Calculated properties

[RPBE//rev-vdW-DF2] surface dissociation step CH₃CCHC* + * → CH₂CCHC* + H* on Al/Ir-terminated IrAl(110): activation energy from the adsorbed reactant = 0.99 eV
[r²SCAN-D4//ωB97X-D3(BJ)] CoOBr₂ → CoOBr + Br (gas phase) (remark: not checked against measurements; the double hybrid and the other functionals disagree): ΔE_diss(0 K) = 1.99 eV
[harmonic transition-state theory on r²SCAN+rVV10//rev-vdW-DF2] surface dissociation step AlClI₂* + * → AlI₂* + Cl* on Al/Ni-terminated NiAl(110) (remark: the same calculation in rev-vdW-DF2 missed its lab check on barriers; a pose with a barely broken bond is lower): log10 of the rate constant of the forward reaction in s⁻¹ at 200 °C = 7.9, log10 of the rate constant of the forward reaction in s⁻¹ at 300 °C = 8.8, log10 of the rate constant of the forward reaction in s⁻¹ at 400 °C = 9.4
[ωB97M-V/SMD//B3LYP-D4] Ge–H bond breaking by F⁻ attack on Ge(SiH₃)₂F-H in water (cluster model for SiGe), 3 further explicit waters, etchant at 1 mol/L, associative path (remark: this method missed its lab check; ωB97M-V's barriers for Ge and SiGe are far above those from measured etch rates): Gibbs free energy of activation ΔG‡ at 25 °C for the greatest climb from the reactants or any previously reached minimum = 153.4 kJ mol⁻¹, log10 k (Eyring, per bond, k in s⁻¹, 25 °C, 1 M etchant) = -14.1, log_10 of the second-order transition-state theory rate constant per bond in M⁻¹ s⁻¹ (25 °C, dilute limit) = -14.1